First-principles data

| Compound | Symmetry | Case | Theory | Remark | Result | observed |
|---|---|---|---|---|---|---|
| HoCuGe | #194 | - | r2SCAN+SOC | The undoped crystal's own electrons and holes change the coefficient by 10 μV/K or more up to 10²¹ per cm³ at 300 K, up to 10²¹ at 600 K and up to 10²¹ at 900 K, and the second set's often at heavier doping and lower temperature too. Those values, of which some even have their sign reversed, hang on the overlap, and on giving electrons and holes the same relaxation time. r2SCAN can close a real gap. In the DFT code and without spin-orbit coupling, HSE06 gives these bands no gap | undoped carriers of each sign (300 K) 1e+21 per cm³; undoped carriers of each sign (600 K) 1.1e+21 per cm³; undoped carriers of each sign (900 K) 1.2e+21 per cm³ | - |
| Sr2YNbO6 | #14 | free holes | r2SCAN+SOC | The holes are so heavy that they may hop rather than move in bands, which the calculation assumes | Seebeck coefficient at 300 K (doping 1e+18 per cm³) 801 μV/K; Seebeck coefficient at 300 K (doping 1e+19 per cm³) 603 μV/K; Seebeck coefficient at 300 K (doping 1e+20 per cm³) 405 μV/K; Seebeck coefficient at 300 K (doping 1e+21 per cm³) 207 μV/K | - |
| rhombohedral ErOF | - | free holes | HSE06 hybrid DFT | - | Seebeck coefficient at 900 K (doping 1e+18 per cm³) 817 μV/K; Seebeck coefficient at 900 K (doping 1e+19 per cm³) 619 μV/K; Seebeck coefficient at 900 K (doping 1e+20 per cm³) 420 μV/K; Seebeck coefficient at 900 K (doping 1e+21 per cm³) 223 μV/K | - |
| C49 TiSi2 | - | at 300 K | r2SCAN meta-GGA | metallic, and in good metals electrons carry most of the heat; the lattice part leaves out scattering by electrons, so may be too high | electronic thermal conductivity by Wiedemann Franz at 300 K 43 W/(m K); lattice thermal conductivity 38 W/(m K); isotopically pure lattice thermal conductivity 43 W/(m K); lattice thermal conductivity in 100 nm grains 25 W/(m K); lattice thermal diffusivity 15 mm²/s; isochoric heat capacity 2.47 MJ/(m³ K); heat capacity weighted anharmonic linewidth percent of frequency 0.35 | TiSi2 (orthorhombic, Fddd): thermal conductivity 0.46 W/(cm K) |
| Ba2Ti3O8 | #12 | free holes | HSE06+SOC | - | Seebeck coefficient at 300 K (doping 1e+18 per cm³) 677 μV/K; Seebeck coefficient at 300 K (doping 1e+19 per cm³) 479 μV/K; Seebeck coefficient at 300 K (doping 1e+20 per cm³) 284 μV/K; Seebeck coefficient at 300 K (doping 1e+21 per cm³) 118 μV/K | - |
| Sr2PdH4 | #62 | - | r2SCAN meta-GGA | - | highest polar longitudinal frequency 1479 cm-1 | - |
| La6NiGe2S14 | #143 | - | r2SCAN meta-GGA | - | isochoric specific heat at 298 K 0.354 J/(g K) | - |
| AgCrSnS4 | #74 | - | r2SCAN meta-GGA | - | net magnetic moment 0.00 μB/atom | - |
| La2CrSbO7 | #74 | at 600 K | r2SCAN+U | - | frequency below which heat is carried (50%) 68 cm-1; frequency below which heat is carried (90%) 237 cm-1 | - |
| tetragonal Rb2KInF6 | - | n-type carriers | HSE06+SOC | - | Seebeck coefficient at 600 K (doping 1e+18 per cm³) -508 μV/K; Seebeck coefficient at 600 K (doping 1e+19 per cm³) -312 μV/K; Seebeck coefficient at 600 K (doping 1e+20 per cm³) -134 μV/K | - |
| Er2Mn2O7 | Fd-3m | - | r2SCAN+U | - | nearest neighbours (Mn–O) 1.91 Å; nearest neighbours (Er–O) 2.13 Å | - |
| MoTeSe | #160 | - | r2SCAN and r2SCAN+rVV10 | - | refractive indices for light polarised (across c) 4.236; refractive indices for light polarised (along c) 2.801 | - |